First-principles data

Task: estimate the r2SCAN+rVV10 result for tetragonal Nb<sub>5</sub>Ru in P4/mmm (remark: doubtful: it includes the strain energy of another functional's geometry).
Answer: formation energy from the elements -0.14 eV atom⁻¹

Q: What does HSE06 give for wurtzite InAs?
A: The formation energy from the elements is -0.37 eV atom⁻¹.
In the lab, InAs (F-43m) shows a formation enthalpy of -58.6 kJ/mol (298 K).

Task: estimate the SevenNet-l3i5 (machine-learned potential) result for rhombohedral SrLa<sub>2</sub>SnO<sub>6</sub> in R-3.
Answer: formation energy from the elements -2.77 eV atom⁻¹

Q: What does PBEsol give for rhombohedral MnBiO in R-3m?
A: The formation energy from the elements is -0.74 eV atom⁻¹.

Task: estimate the r2SCAN result for cubic RhSn<sub>2</sub> in Fm-3m.
Answer: formation energy from the elements -0.40 eV atom⁻¹

Task: estimate the PBEsol result for Pt8SbP2 in C2/m.
Answer: formation energy from the elements -0.28 eV atom⁻¹

Q: What does MACE-MPA-0 (machine-learned potential) give for tetragonal MnRhCoAl in P-42m?
A: The formation energy from the elements is -0.48 eV atom⁻¹.

Q: What does LDA give for cubic TaRuPt<sub>4</sub> in F-43m (remark: doubtful: it includes the strain energy of another functional's geometry)?
A: The formation energy from the elements is 0.05 eV atom⁻¹.

Q: What does r2SCAN give for orthorhombic MnPtCo<sub>4</sub> in Cmmm?
A: The formation energy from the elements is -0.16 eV atom⁻¹.

Task: estimate the PBEsol result for monoclinic Al<sub>6</sub>As<sub>5</sub>Sb in Pm.
Answer: formation energy from the elements -0.36 eV atom⁻¹

Q: What does r2SCAN+SOC give for cubic Ag<sub>7</sub>Al in Fm-3m?
A: The formation energy from the elements is -0.02 eV atom⁻¹.

Task: estimate the vdW-DF3-opt1 result for C4H10F4GeS2 in P21/c (remark: doubtful: it includes the strain energy of another functional's geometry).
Answer: formation energy from the elements -0.74 eV atom⁻¹

Task: estimate the RPA@PBEsol result for tetragonal TiAg<sub>2</sub>Al in P4/mmm (remark: doubtful: it includes the strain energy of another functional's geometry).
Answer: formation energy from the elements -0.03 eV atom⁻¹

Q: What does MACE-MPA-0 (machine-learned potential) give for monoclinic V<sub>2</sub>Cr<sub>2</sub>C<sub>3</sub> in C2/m?
A: The formation energy from the elements is -0.36 eV atom⁻¹.

Task: estimate the SevenNet-0+D3(BJ) (machine-learned potential) result for MgCdH4F8 in F222.
Answer: formation energy from the elements -2.14 eV atom⁻¹

Task: estimate the SevenNet-l3i5 (machine-learned potential) result for Ag5Au7Sb4O16 in P2.
Answer: formation energy from the elements -0.49 eV atom⁻¹

Q: What does r2SCAN give for trigonal BaAl<sub>2</sub>Hf<sub>2</sub>O<sub>8</sub> in P-3 (remark: doubtful: two programs disagree under PBEsol)?
A: The formation energy from the elements is -3.45 eV atom⁻¹.

Q: What does r2SCAN give for hexagonal NaScS<sub>2</sub> in P6<sub>3</sub>/mmc?
A: The formation energy from the elements is -2.01 eV atom⁻¹.

Task: estimate the PBEsol result for tetragonal Sn<sub>2</sub>Ge<sub>2</sub>SSe<sub>3</sub> in I4/mmm.
Answer: formation energy from the elements -0.31 eV atom⁻¹

Task: estimate the HSE06 result for monoclinic Hf<sub>2</sub>PdNiSi<sub>4</sub> in Pm (remark: doubtful: it includes the strain energy of another functional's geometry).
Answer: formation energy from the elements -0.45 eV atom⁻¹

Task: estimate the PBEsol+D3(BJ) result for C12H4N2Se2 in P-1 (remark: doubtful: it includes the strain energy of another functional's geometry).
Answer: formation energy from the elements 0.34 eV atom⁻¹

Task: estimate the LDA result for tetragonal BaAu<sub>2</sub>O<sub>2</sub> in I4<sub>1</sub>/amd (remark: doubtful: it includes the strain energy of another functional's geometry).
Answer: formation energy from the elements -1.23 eV atom⁻¹

Task: estimate the PBEsol result for TiWMn4 in F-43m.
Answer: formation energy from the elements -0.20 eV atom⁻¹

Task: estimate the PBEsol result for rhombohedral Al<sub>4</sub>N<sub>3</sub>P in R3m.
Answer: formation energy from the elements -1.03 eV atom⁻¹

Q: What does PBEsol give for orthorhombic Pd<sub>2</sub>Ag<sub>2</sub>Sn<sub>3</sub> in Amm2?
A: The formation energy from the elements is -0.15 eV atom⁻¹.

Task: estimate the PBEsol result for rhombohedral TaTi<sub>3</sub>V<sub>6</sub>W<sub>2</sub> in R-3m (R-3m order with 50% unlike pairs).
Answer: formation energy from the elements -0.01 eV atom⁻¹

Task: estimate the r2SCAN result for tetragonal TiNi<sub>2</sub>Pt in P4/mmm.
Answer: formation energy from the elements -0.67 eV atom⁻¹

Q: What does HSE06 give for tetragonal PbCoS<sub>2</sub> in P4/nmm (remark: doubtful: it includes the strain energy of another functional's geometry)?
A: The formation energy from the elements is -0.44 eV atom⁻¹.

Q: What does SCAN give for MgHfPd2 in Fm-3m?
A: The formation energy from the elements is -0.81 eV atom⁻¹.

Q: What does PET-OMat-S (machine-learned potential) give for TaAlGe in Cmcm?
A: The formation energy from the elements is -0.18 eV atom⁻¹.

Task: estimate the r2SCAN result for rhombohedral MgHg<sub>4</sub>S<sub>3</sub>Se<sub>2</sub> in R3m.
Answer: formation energy from the elements -0.51 eV atom⁻¹

Task: estimate the rev-vdW-DF2 result for CaAl2SnO6 in P-3m1.
Answer: formation energy from the elements -2.64 eV atom⁻¹